Within LDA, HfZr<sub>2</sub>PtTe<sub>8</sub> (P2/m, no. 10) is found to have a calculated band gap of 0.00 eV.